Simulation summary

With r2SCAN+rVV10, we obtain for a lone Zn atom on free-standing graphene with a V3 trivacancy (where it lands) (remark: this method missed its lab check) a normal distance to the central plane of the 2D layer of 0.03 Å.

With r2SCAN+rVV10, we obtain for a lone nickel (Ni) atom on free-standing pristine monolayer 1H-MoS2, lattice stretched 2% in both in-plane directions (at the transition state for passing through) a normal distance to the central plane of the 2D layer of 0.00 Å, a net atomic charge of Ni from Bader analysis of 0.22 e, a local magnetic moment on the Ni atom from Hirshfeld partitioning of 0.00 μ_B, a total magnetization of 0 μ_B, a nearest-neighbour Ni–Mo distance of 2.22 Å and a nearest-neighbour Ni–S distance of 2.42 Å.

With r2SCAN+rVV10, we obtain for one Mn atom on free-standing monolayer h-BN with a single B vacancy whose 3 rim atoms are replaced by O (at the transition state for passing through) a normal distance to the central plane of the 2D layer of 0.00 Å, a net atomic charge of Mn from Bader analysis of 1.11 e, a local magnetic moment on the Mn atom from Hirshfeld partitioning of 3.25 μ_B, a total magnetization of 3 μ_B, a nearest-neighbour Mn–O distance of 1.87 Å and a nearest-neighbour Mn–B distance of 2.07 Å.

Calculations on one Ga atom on free-standing monolayer 1H-MoS2 with a vacancy of one Mo and all its six S neighbours (where it lands) with r2SCAN+rVV10 (remark: this method missed its lab check) yield a normal distance to the central plane of the 2D layer of 0.00 Å.

With r2SCAN+rVV10, we obtain for one W atom on free-standing graphene with a single C vacancy (at the transition state for passing through) a normal distance to the central plane of the 2D layer of 0.41 Å, a net atomic charge of W from Bader analysis of 1.53 e, a local magnetic moment on the W atom from Hirshfeld partitioning of 1.39 μ_B, a total magnetization of 2 μ_B, a nearest-neighbour W–C distance of 1.85 Å and an energy penalty for distorting the sheet of 3.71 eV.

With r2SCAN+rVV10, we obtain for one Au atom on free-standing monolayer h-BN with a four-atom hole (one N and its three neighbours) whose 6 rim atoms each carry one H (where it lands) (remark: this method missed its lab check) a normal distance to the central plane of the 2D layer of 2.23 Å.

With r2SCAN+rVV10, we obtain for one Ta atom on a perfect, vacancy-free 1T-PtS2 ML sheet (freestanding) (at the transition state for passing through) a normal distance to the central plane of the 2D layer of 0.57 Å, a net atomic charge of Ta from Bader analysis of 2.05 e, a local magnetic moment on the Ta atom from Hirshfeld partitioning of 0.02 μ_B, a total magnetization of 1 μ_B, a nearest-neighbour Ta–S distance of 2.34 Å and a nearest-neighbour Ta–Pt distance of 2.49 Å.

With r2SCAN+rVV10, we obtain for an Pb atom adsorbed on divacancy-defective free-standing graphene (at its deepest site) a normal distance to the central plane of the 2D layer of 1.53 Å, a net atomic charge of Pb from Bader analysis of 0.85 e, a local magnetic moment on the Pb atom from Hirshfeld partitioning of 0.00 μ_B, a total magnetization of 0 μ_B and a nearest-neighbour Pb–C distance of 2.38 Å.

Calculations on one Cu atom on free-standing monolayer h-BN with a single B vacancy, at 6% biaxial tension (at the transition state for passing through) with r2SCAN+rVV10 yield a normal distance to the central plane of the 2D layer of 0.00 Å, a net atomic charge of Cu from Bader analysis of 1.03 e, a local magnetic moment on the Cu atom from Hirshfeld partitioning of 0.81 μ_B, a total magnetization of 2 μ_B, a nearest-neighbour Cu–N distance of 1.83 Å and an energy penalty for distorting the sheet of 0.24 eV.

Calculations on an Pt adatom on suspended graphene with a double vacancy in which 4 of the edge carbons are substituted by N (where it lands) with r2SCAN+rVV10 (remark: this method missed its lab check) yield a normal distance to the central plane of the 2D layer of 0.01 Å.

Calculations on one Na atom on free-standing pristine monolayer 1H-MoSe2 (where it lands) with r2SCAN+rVV10 (remark: this method missed its lab check) yield a normal distance to the central plane of the 2D layer of 3.74 Å.

Calculations on isolated Cr atom on free-standing monolayer 1H-MoS2 containing a tilt grain boundary of misorientation angle 21.8° made of 5- and 7-membered rings with S-S homoelemental bonds (where it lands) with r2SCAN+rVV10 (remark: this method missed its lab check) yield a normal distance to the central plane of the 2D layer of 1.25 Å.

With r2SCAN+rVV10, we obtain for lone Cs atom on a substrate-free pristine 1H-WS2 single layer (at its deepest site) a normal distance to the central plane of the 2D layer of 4.41 Å, a net atomic charge of Cs from Bader analysis of 0.91 e and a nearest-neighbour Cs–S distance of 3.41 Å.

Calculations on one Ru atom on a perfect, vacancy-free 1T-PtSe2 ML sheet (freestanding) (at its deepest site) with r2SCAN+rVV10 yield a normal distance to the central plane of the 2D layer of 0.47 Å, a net atomic charge of Ru from Bader analysis of 0.50 e, a local magnetic moment on the Ru atom from Hirshfeld partitioning of 0.00 μ_B, a total magnetization of 0 μ_B, a nearest-neighbour Ru–Se distance of 2.31 Å and a nearest-neighbour Ru–Pt distance of 2.59 Å.

Calculations on lone K atom on a substrate-free pristine 1H-NbS2 single layer (where it lands) with rev-vdW-DF2 (remark: the same calculation in r2SCAN+rVV10 missed its lab check) yield a normal distance to the central plane of the 2D layer of 3.92 Å.

Calculations on single Ca atom on free-standing monolayer 1H-WS2 with a single W vacancy (where it lands) with r2SCAN+rVV10 (remark: this method missed its lab check) yield a normal distance to the central plane of the 2D layer of 3.06 Å.

With rev-vdW-DF2, we obtain for one Ti atom on free-standing monolayer 1H-TaS2 with one Ta vacancy (where it lands) (remark: the same calculation in r2SCAN+rVV10 missed its lab check) a normal distance to the central plane of the 2D layer of 0.00 Å.

With r2SCAN+rVV10, we obtain for one Cr atom on free-standing pristine monolayer h-BN, at 4% biaxial tension (at the transition state for passing through) a normal distance to the central plane of the 2D layer of 0.29 Å, a net atomic charge of Cr from Bader analysis of 1.31 e, a local magnetic moment on the Cr atom from Hirshfeld partitioning of 3.16 μ_B, a total magnetization of 4 μ_B, a nearest-neighbour Cr–N distance of 1.83 Å and a nearest-neighbour Cr–B distance of 2.15 Å.

Calculations on single Bi atom on freestanding 1H-MoS2 monolayer with an S divacancy formed by removing the top and bottom S atoms of one column (where it lands) with r2SCAN+rVV10 (remark: this method missed its lab check) yield a normal distance to the central plane of the 2D layer of 2.28 Å.

With r2SCAN+rVV10, we obtain for one Ru atom on free-standing monolayer 1T-HfSe2 with two Se vacancies, one in each face and as close as they can be (at the transition state for passing through) a normal distance to the central plane of the 2D layer of 0.44 Å, a net atomic charge of Ru from Bader analysis of -0.73 e, a local magnetic moment on the Ru atom from Hirshfeld partitioning of 0.00 μ_B, a total magnetization of 0 μ_B, a nearest-neighbour Ru–Hf distance of 2.35 Å and a nearest-neighbour Ru–Se distance of 2.57 Å.

Calculations on one Cu atom on suspended monolayer 1H-MoS2 where the two S atoms of one column are both exchanged for O (where it lands) with r2SCAN+rVV10 (remark: this method missed its lab check) yield a normal distance to the central plane of the 2D layer of 2.61 Å.

With r2SCAN+rVV10, we obtain for single Mo atom on freestanding 1H-MoS2 monolayer with an S divacancy formed by removing the top and bottom S atoms of one column (where it lands) (remark: this method missed its lab check) a normal distance to the central plane of the 2D layer of 1.86 Å.

With r2SCAN+rVV10, we obtain for lone Hf atom on a substrate-free pristine 1H-MoS2 single layer (at the transition state for passing through) a normal distance to the central plane of the 2D layer of 0.12 Å, a net atomic charge of Hf from Bader analysis of 1.71 e, a local magnetic moment on the Hf atom from Hirshfeld partitioning of 0.02 μ_B, a total magnetization of 0 μ_B, a nearest-neighbour Hf–S distance of 2.37 Å and a nearest-neighbour Hf–Mo distance of 2.55 Å.

Calculations on one Zr atom on free-standing nanoporous graphene with a pore made by removing one carbon hexagon, its 6 rim atoms replaced by O (where it lands) with r2SCAN+rVV10 (remark: this method missed its lab check) yield a normal distance to the central plane of the 2D layer of 0.00 Å.